Calculated properties

With r²SCAN, we obtain for CuCs2F6(112) surface [#139] (top layer 2 F, then Cs2CuF2) a surface formation energy of 0.18 J m-2. Calculations on interstitial Tb in TbSF [#129] (at the allowed chemical potentials that minimize its formation energy) with r²SCAN with HSE06 band edges (remark: further charges may be stable) yield an E_f(q = +3, EF = E_VBM) of 0.04 eV, an E_f(q = +2, EF = E_VBM) of 2.01 eV, an E_f(q = +1, EF = E_VBM) of 4.09 eV and an E_f(q = 0, EF = E_VBM) of 6.24 eV.